Compound, Case, Method, Remark, ΔE relative to AbBcBbA BcCaCcB stacking [meV per unit cell], Interlayer distance between facing atomic planes [angstrom], Potential step (top vacuum minus bottom vacuum) [mV]
bilayer of MoSiGeN4 (N-Si-N-Mo-N-Ge-N from the bottom) on MoSi2N4 in AbBcBbA AbBcBbA stacking, "stacking listed bottom to top, anions in uppercase, layers strained to a common in-plane lattice constant", LDA, not checked against measurements, 43.99, 3.640, -567.7